{"compound": "Al1 Ge3 La2 Zn4", "space_group": "P-4m2", "method": "r2SCAN", "L* (CIELAB colour)": 79, "redness (a*)": 0.00, "CIE 1976 b* coordinate": -1, "colour coordinate C* (CIELAB)": 1}
{"compound": "Au5 Zn1", "space_group": "P4/mmm", "method": "r2SCAN", "L* (CIELAB colour)": 89, "redness (a*)": 8, "CIE 1976 b* coordinate": 23, "colour coordinate C* (CIELAB)": 25}
{"compound": "Al9 La1 Sr2", "space_group": "R-3m", "method": "r2SCAN", "L* (CIELAB colour)": 84, "redness (a*)": 1, "CIE 1976 b* coordinate": 2, "colour coordinate C* (CIELAB)": 2}
{"compound": "Ca2 Pt1 Y1", "space_group": "P4mm", "method": "r2SCAN", "L* (CIELAB colour)": 84, "redness (a*)": -2, "CIE 1976 b* coordinate": 15, "colour coordinate C* (CIELAB)": 16}
{"compound": "Hg2 Th1", "space_group": "P63/mmc", "method": "r2SCAN", "L* (CIELAB colour)": 82, "redness (a*)": -1, "CIE 1976 b* coordinate": 11, "colour coordinate C* (CIELAB)": 11}
{"compound": "Co1 Si1 V6", "space_group": "Pm-3", "method": "r2SCAN", "L* (CIELAB colour)": 85, "redness (a*)": 0.00, "CIE 1976 b* coordinate": 4, "colour coordinate C* (CIELAB)": 4}
{"compound": "Cu1 Ni1 O2", "space_group": "P63/mmc", "method": "r²SCAN+U", "L* (CIELAB colour)": 53, "redness (a*)": 16, "CIE 1976 b* coordinate": 30, "colour coordinate C* (CIELAB)": 34}
{"compound": "Ba2 Pd5 Si4", "space_group": "Fmmm", "method": "r2SCAN", "L* (CIELAB colour)": 71, "redness (a*)": 0.00, "CIE 1976 b* coordinate": 7, "colour coordinate C* (CIELAB)": 7}
{"compound": "YIrBi", "space_group": "P-62m", "method": "r2SCAN", "L* (CIELAB colour)": 70, "redness (a*)": 4, "CIE 1976 b* coordinate": -8, "colour coordinate C* (CIELAB)": 8}
{"compound": "La1 Mg1 Ni4", "space_group": "F-43m", "method": "r2SCAN", "L* (CIELAB colour)": 79, "redness (a*)": 3, "CIE 1976 b* coordinate": 8, "colour coordinate C* (CIELAB)": 8}
{"compound": "Heusler Ir2MnAl", "space_group": "Fm-3m", "method": "r2SCAN", "L* (CIELAB colour)": 75, "redness (a*)": 2, "CIE 1976 b* coordinate": 0.00, "colour coordinate C* (CIELAB)": 2}
{"compound": "Al3 Sc4 Zn1", "space_group": "R-3m", "method": "r2SCAN", "L* (CIELAB colour)": 81, "redness (a*)": -1, "CIE 1976 b* coordinate": 5, "colour coordinate C* (CIELAB)": 5}
{"compound": "B4 Mg1 Mo1", "space_group": "P6/mmm", "method": "r2SCAN", "L* (CIELAB colour)": 74, "redness (a*)": -1, "CIE 1976 b* coordinate": 2, "colour coordinate C* (CIELAB)": 2}
{"compound": "Ti4PS5", "space_group": "C2/m", "method": "r2SCAN", "L* (CIELAB colour)": 67, "redness (a*)": -1, "CIE 1976 b* coordinate": 2, "colour coordinate C* (CIELAB)": 2}
{"compound": "Au6 Ga1 Mg1", "space_group": "P4/mmm", "method": "r2SCAN", "L* (CIELAB colour)": 81, "redness (a*)": 4, "CIE 1976 b* coordinate": 5, "colour coordinate C* (CIELAB)": 6}
{"compound": "Fe1 Ir1 Ru1 V1", "space_group": "Pmmm", "method": "r2SCAN", "L* (CIELAB colour)": 84, "redness (a*)": 1, "CIE 1976 b* coordinate": -2, "colour coordinate C* (CIELAB)": 2}
{"compound": "Hf6Pd7Al16", "space_group": "Fm-3m", "method": "r2SCAN", "L* (CIELAB colour)": 78, "redness (a*)": -4, "CIE 1976 b* coordinate": -2, "colour coordinate C* (CIELAB)": 4}
{"compound": "Y4Ru3Pd", "space_group": "P4/mmm", "method": "r2SCAN", "L* (CIELAB colour)": 75, "redness (a*)": 2, "CIE 1976 b* coordinate": 9, "colour coordinate C* (CIELAB)": 9}
{"compound": "Ir1 Ru3 Zr4", "space_group": "Pmmm", "method": "r2SCAN", "L* (CIELAB colour)": 75, "redness (a*)": 3, "CIE 1976 b* coordinate": 1, "colour coordinate C* (CIELAB)": 3}
{"compound": "Nb4SnSiC2", "space_group": "P-6m2", "method": "r2SCAN", "L* (CIELAB colour)": 77, "redness (a*)": 1, "CIE 1976 b* coordinate": 5, "colour coordinate C* (CIELAB)": 5}
{"compound": "Rh1 Ti1", "space_group": "P4/mmm", "method": "r2SCAN", "L* (CIELAB colour)": 75, "redness (a*)": 6, "CIE 1976 b* coordinate": -1, "colour coordinate C* (CIELAB)": 6}
{"compound": "Au4 Sn1 Zn1", "space_group": "P2/m", "method": "r2SCAN", "L* (CIELAB colour)": 88, "redness (a*)": 1, "CIE 1976 b* coordinate": 4, "colour coordinate C* (CIELAB)": 4}
{"compound": "Hf1 Ni2 Y1", "space_group": "P4/mmm", "method": "r2SCAN", "L* (CIELAB colour)": 71, "redness (a*)": -1, "CIE 1976 b* coordinate": -1, "colour coordinate C* (CIELAB)": 1}
{"compound": "Ag1 Ba2 Bi1 O6", "space_group": "Fm-3m", "method": "r2SCAN", "L* (CIELAB colour)": 66, "redness (a*)": 2, "CIE 1976 b* coordinate": -3, "colour coordinate C* (CIELAB)": 4}
{"compound": "As3 F1 La4", "space_group": "Cmmm", "method": "r²SCAN+rVV10", "L* (CIELAB colour)": 60, "redness (a*)": -4, "CIE 1976 b* coordinate": -1, "colour coordinate C* (CIELAB)": 4}
{"compound": "B1 Hf1 Rh1 Ru2", "space_group": "P4/mmm", "method": "r2SCAN", "L* (CIELAB colour)": 73, "redness (a*)": 2, "CIE 1976 b* coordinate": -5, "colour coordinate C* (CIELAB)": 6}
{"compound": "Ir3 Mg2 Ti2", "space_group": "R-3m", "method": "r2SCAN", "L* (CIELAB colour)": 74, "redness (a*)": 1, "CIE 1976 b* coordinate": 1, "colour coordinate C* (CIELAB)": 2}
{"compound": "Hf3 Mg1 Pd12", "space_group": "P4/mmm", "method": "r2SCAN", "L* (CIELAB colour)": 82, "redness (a*)": -2, "CIE 1976 b* coordinate": -3, "colour coordinate C* (CIELAB)": 4}
{"compound": "Ga1 Ir1 Nb1", "space_group": "P-62m", "method": "r2SCAN", "L* (CIELAB colour)": 80, "redness (a*)": -1, "CIE 1976 b* coordinate": 0.00, "colour coordinate C* (CIELAB)": 1}
{"compound": "Ag1 Cu1 Pd2", "space_group": "P4/mmm", "method": "r2SCAN", "L* (CIELAB colour)": 81, "redness (a*)": 1, "CIE 1976 b* coordinate": 6, "colour coordinate C* (CIELAB)": 7}
{"compound": "LiFePt6", "space_group": "Fm-3m", "method": "r2SCAN", "L* (CIELAB colour)": 87, "redness (a*)": -1, "CIE 1976 b* coordinate": 2, "colour coordinate C* (CIELAB)": 2}
{"compound": "B12 Hf1 Nb8", "space_group": "Immm", "method": "r2SCAN", "L* (CIELAB colour)": 77, "redness (a*)": 0.00, "CIE 1976 b* coordinate": 3, "colour coordinate C* (CIELAB)": 3}